DFT results

Cu substituting for Au (site 3 of 3) in Ca2Au4Ga3Sn in C222 (1 in 12) was studied in DFT-HSE06, where its DOS near E_F (about ±0.4 eV) equals 0.328 states/eV per atom. Ca2AgCu4As3 in #115 was studied in DFT-HSE06, where its DOS near E_F (about ±0.4 eV) equals 0.220 states/eV per atom.